## orthorhombic Lu3Os (space group Pnma)
r2SCAN results
elastic stiffness constant C11: 119 GPa
elastic stiffness constant C12: 59.4 GPa
elastic stiffness constant C13: 64.9 GPa
elastic stiffness constant C22: 131 GPa
elastic stiffness constant C23: 47.5 GPa
elastic stiffness constant C33: 114 GPa

## hexagonal NbIrP (space group P-62m)
r2SCAN results
elastic stiffness constant C11: 404 GPa
elastic stiffness constant C12: 208 GPa
elastic stiffness constant C13: 188 GPa
elastic stiffness constant C33: 324 GPa
elastic stiffness constant C44: 119 GPa

## cubic NbMnRu2 (space group Fm-3m)
r2SCAN results
elastic stiffness constant C11: 330 GPa
elastic stiffness constant C12: 172 GPa
elastic stiffness constant C44: 112 GPa

## CaCr(PO4)2 (space group P-3)
r2SCAN+U results
remark: elastically unstable
elastic stiffness constant C11: 82.1 GPa
elastic stiffness constant C12: 63.8 GPa
elastic stiffness constant C13: 43.0 GPa
elastic stiffness constant C33: 90.1 GPa
elastic stiffness constant C44: -38.2 GPa
elastic stiffness constant C14: -48.6 GPa

## SrNiAl2 (space group Cmcm)
r2SCAN results
elastic stiffness constant C44: 32.3 GPa
elastic stiffness constant C55: 66.3 GPa
elastic stiffness constant C66: 30.9 GPa

## orthorhombic SrCaPtAu (space group Amm2)
r2SCAN results
elastic stiffness constant C44: 22.6 GPa
elastic stiffness constant C55: 30.4 GPa
elastic stiffness constant C66: 33.7 GPa

## Hg3SiS2F6 (space group P-3m1)
r2SCAN+rVV10 results
remark: elastically unstable
elastic stiffness constant C11: 96.4 GPa
elastic stiffness constant C12: 54.2 GPa
elastic stiffness constant C13: 15.3 GPa
elastic stiffness constant C33: 35.0 GPa
elastic stiffness constant C44: -5.4 GPa
elastic stiffness constant C14: 4.0 GPa

## orthorhombic Y2PdPtIn4 (space group Amm2)
r2SCAN results
elastic stiffness constant C11: 120 GPa
elastic stiffness constant C12: 93.6 GPa
elastic stiffness constant C13: 62.8 GPa
elastic stiffness constant C22: 150 GPa
elastic stiffness constant C23: 62.7 GPa
elastic stiffness constant C33: 157 GPa

## tetragonal La2NiRh4As3 (space group P-4m2)
r2SCAN results
elastic stiffness constant C11: 206 GPa
elastic stiffness constant C12: 93.6 GPa
elastic stiffness constant C13: 126 GPa
elastic stiffness constant C33: 222 GPa
elastic stiffness constant C44: 64.2 GPa
elastic stiffness constant C66: 37.2 GPa

## KClF6 (space group R-3)
r2SCAN results
elastic stiffness constant C11: 35.6 GPa
elastic stiffness constant C12: 12.4 GPa
elastic stiffness constant C13: 9.2 GPa
elastic stiffness constant C33: 47.6 GPa
elastic stiffness constant C44: 8.1 GPa
elastic stiffness constant C14: 2.6 GPa

## monoclinic Ca8IrIn2 (space group C2/m)
r2SCAN results
elastic stiffness constant C46: 4.4 GPa

## rhombohedral NiMnTeS (space group R3m)
r2SCAN+rVV10 results
elastic stiffness constant C11: 79.8 GPa
elastic stiffness constant C12: 58.7 GPa
elastic stiffness constant C13: 15.3 GPa
elastic stiffness constant C33: 40.2 GPa
elastic stiffness constant C44: 7.7 GPa
elastic stiffness constant C14: -3.4 GPa

## monoclinic K2Pt(CN)4I2 (space group P2_1/c)
r2SCAN results
elastic stiffness constant C46: -0.9 GPa

## monoclinic TaV6Mo2 (space group C2/m)
r2SCAN results
elastic stiffness constant C44: 36.3 GPa
elastic stiffness constant C55: 53.2 GPa
elastic stiffness constant C66: 38.9 GPa
elastic stiffness constant C15: 26.9 GPa
elastic stiffness constant C25: 2.3 GPa
elastic stiffness constant C35: -21.4 GPa

## TaRhAu2 (space group Pmma)
r2SCAN results
elastic stiffness constant C44: 69.9 GPa
elastic stiffness constant C55: 34.0 GPa
elastic stiffness constant C66: 56.5 GPa

## orthorhombic Zr3BiN (space group Cmcm)
r2SCAN results
elastic stiffness constant C11: 191 GPa
elastic stiffness constant C12: 97.4 GPa
elastic stiffness constant C13: 117 GPa
elastic stiffness constant C22: 135 GPa
elastic stiffness constant C23: 124 GPa
elastic stiffness constant C33: 240 GPa